Calculated properties

crystal & system & theory & remark & result \\
\hline
elementary step Si3H8* → SiH3SiH2* + SiH3* on the Si-terminated tetragonal WSi2(112) slab bearing 9.6 CO species per nm² & 1.24 nm² cell & RPBE//rev-vdW-DF2 & the layer has a lower arrangement that the search missed; the surface itself rearranges; counts from the reactant's rearranged layer; the search may have missed a lower arrangement of the layer; may include a further rebuilding of the surface; the layer is metastable; a lower path may have been missed; no saddle, and the path may rise further & E_max of the proposed path vs. gas-phase reactant 3.31 eV \\
reaction Mo((CH3)3CN)2Cl2* → Mo((CH3)3CN)2Cl* + Cl* on Mo(110) precovered with 9.1 NH per nm² & 1.75 nm² cell & r²SCAN+rVV10//rev-vdW-DF2 & the same calculation in rev-vdW-DF2 missed its lab check on clean surfaces' barriers; the layer has a lower arrangement that the search missed; the barrier may be far too high, as the path may not begin at the reactant's lowest pose; no saddle was found on the path & E_max of the proposed path vs. gas-phase reactant -3.64 eV \\
the reaction RhF6* → RhF5* + F* on Si-terminated MnP-type RhSi(011) (axes b < a < c) precovered with 12.6 Si per nm² & 1.58 nm² cell & r²SCAN+rVV10//rev-vdW-DF2 & the same calculation in rev-vdW-DF2 missed its lab check on clean surfaces' barriers; the surface itself rearranges; the layer rearranges into a higher form than its reference, and a lower one may exist; the search may have missed a lower arrangement of the layer; no saddle was found on the path; further bonds break past the saddle & E_max of the proposed path vs. gas-phase reactant -8.54 eV \\
the reaction Co(CO)4* → Co(CO)3* + CO* on Si-terminated CoSi2(111) precovered with 5.4 Co per nm² & 1.12 nm² cell & RPBE//rev-vdW-DF2 & the program warned about an electronic state; no saddle, as the path falls straight to the products; the top lies below the separated reactants or products & E_max of the proposed path vs. gas-phase reactant -1.95 eV \\
decomposition of Si3H8* to SiH3SiHSiH3* + H* over Ni/Si-terminated NiSi(111) in the presence of preadsorbed atomic chlorine (6.9 atoms/nm²) & 1.16 nm² cell & optB88-vdW//rev-vdW-DF2 & the same calculation in rev-vdW-DF2 missed its lab check on clean surfaces' barriers; no saddle was found on the path & E_max of the proposed path vs. gas-phase reactant 0.37 eV \\
the reaction Al(CH3)2Cl* → Al(CH3)Cl* + CH3* on Al-terminated Al3Ti(110) precovered with 3.6 N(CH3)2 per nm² & 1.4 nm² cell & rev-vdW-DF2 & this method missed its lab check on clean surfaces' barriers; the layer rearranges into a higher form than its reference, and a lower one may exist; no saddle, as the path falls straight to the products & E_max of the proposed path vs. gas-phase reactant -0.33 eV \\
the reaction Si2Cl6* → 2 SiCl3* on Si-terminated NbSi2(10-12) precovered with 13.7 F per nm² & 1.53 nm² cell & r²SCAN+rVV10//rev-vdW-DF2 & the same calculation in rev-vdW-DF2 missed its lab check on clean surfaces' barriers; the barrier may be too high, as the path starts above the reactants' lowest state; the surface itself rearranges; the layer rearranges into a higher form than its reference, and a lower one may exist; may include a further rebuilding of the surface; no saddle, and the path may rise further & E_max of the proposed path vs. gas-phase reactant 2.93 eV \\
reaction Al(CH3CH(CH2)CH3)I2* → AlI2* + CH3CH(CH2)CH3* on Al-terminated D023-ZrAl3(110) & - & RPBE//rev-vdW-DF2 & no saddle, as the path falls straight to the products; a reactant or product has no intact minimum & E_max of the proposed path vs. gas-phase reactant -0.77 eV \\
bond cleavage in SiH2I2* giving SiH2I* + I* on Si-terminated C54-TiSi2(111) after preadsorption of 17.6 Ti atoms nm⁻² & 1.36 nm² cell & r²SCAN+rVV10//rev-vdW-DF2 & the same calculation in rev-vdW-DF2 missed its lab check on clean surfaces' barriers; no saddle, as the path falls straight to the products; a reactant or product has no intact minimum; further bonds break past the saddle & E_max of the proposed path vs. gas-phase reactant -1.02 eV \\
surface reaction RuOF4_ads → RuOF3_ads + F_ads on Ru(0001) with 4.9 × 10¹⁴ cm⁻² of preadsorbed C2H5 & 1.02 nm² cell & rev-vdW-DF2 & this method missed its lab check on clean surfaces' barriers; the layer has a lower arrangement that the search missed; the layer rearranges into a higher form than its reference, and a lower one may exist; the search may have missed a lower arrangement of the layer; the barrier may be far too high, as the top wasn't joined to the reactant; any barrier to entering the layer is left out; no saddle, as the path falls straight to the products & E_max of the proposed path vs. gas-phase reactant -4.36 eV \\
reaction Al(C2H5)3* → Al(C2H5)2* + C2H5* on Al/Co-terminated CoAl(110) precovered with 2.2 CH2CHCH2 per nm² & 0.91 nm² cell & rev-vdW-DF2 & this method missed its lab check on clean surfaces' barriers; no saddle, as the path falls straight to the products & E_max of the proposed path vs. gas-phase reactant -0.99 eV \\
Al(CH3)2F(ads) → Al(CH3)F(ads) + CH3(ads) on Rh(100) & - & r²SCAN+rVV10//rev-vdW-DF2 & the same calculation in rev-vdW-DF2 missed its lab check; no saddle, as the path falls straight to the products; a reactant or product has no intact minimum & E_max of the proposed path vs. gas-phase reactant -1.45 eV \\
the reaction Br2* → 2 Br* on Mo/Si-terminated tetragonal MoSi2(110) & - & optB88-vdW//rev-vdW-DF2 & the same calculation in rev-vdW-DF2 missed its lab check; no saddle, as the path falls straight to the products; a reactant or product has no intact minimum & E_max of the proposed path vs. gas-phase reactant -1.62 eV \\
reaction AlH3(N(CH3)3)* → AlH2(N(CH3)3)* + H* on Al-terminated Al3Ta(110) precovered with 17.9 Ta per nm² & 1.4 nm² cell & optB88-vdW//rev-vdW-DF2 & the same calculation in rev-vdW-DF2 missed its lab check on clean surfaces' barriers; no saddle, as the path falls straight to the products & E_max of the proposed path vs. gas-phase reactant -3.89 eV \\
reaction AlH3(N(CH3)3)* → AlH3* + N(CH3)3* on Al/Ir-terminated IrAl(110) precovered with 9.8 F per nm² & 1.02 nm² cell & rev-vdW-DF2 & this method missed its lab check on clean surfaces' barriers; the layer has a lower arrangement that the search missed; the surface itself rearranges; counts from the reactant's rearranged layer; the search may have missed a lower arrangement of the layer; may include a further rebuilding of the surface; no saddle was found on the path & E_max of the proposed path vs. gas-phase reactant -4.01 eV \\
loss of one O atom from adsorbed O3 to the Ni(111) surface, leaving O2* and O* & - & optB88-vdW//rev-vdW-DF2 & the same calculation in rev-vdW-DF2 missed its lab check; it probably has a faster way to split; no saddle, as the path falls straight to the products; further bonds break past the saddle & E_max of the proposed path vs. gas-phase reactant -3.07 eV \\
reaction SiH3N(CH3)2* → N(CH3)2* + SiH3* on Ru/Si-terminated CsCl-type RuSi(110) precovered with 6.2 CO per nm² & 0.97 nm² cell & RPBE//rev-vdW-DF2 & the surface itself rearranges; no saddle was found on the path & E_max of the proposed path vs. gas-phase reactant 1.05 eV; E_top − E_top(clean surface) for the proposed reaction path, both vs. gas phase 0.82 eV \\
*O3 → *O2 + *O on Ir(211) predosed with oxygen to 9.1 atoms nm⁻² & 1.09 nm² cell & rev-vdW-DF2 & this method missed its lab check on clean surfaces' barriers; the layer has a lower arrangement that the search missed; the layer rearranges into a higher form than its reference, and a lower one may exist; the search may have missed a lower arrangement of the layer; any barrier to entering the layer is left out; no saddle, as the path falls straight to the products & E_max of the proposed path vs. gas-phase reactant -0.97 eV \\